First-principles data

- LiNbO3-type LiTaO3, interstitial arsenic atom: DD-RSH-CAM (+5/+3) CTL above the VBM 3.59 eV, (+5/+3) CTL below the CBM 3.09 eV, (+3/-1) CTL above the VBM 5.11 eV, (+3/-1) CTL below the CBM 1.58 eV, (-1/-3) CTL above the VBM 5.29 eV, (-1/-3) CTL below the CBM 1.39 eV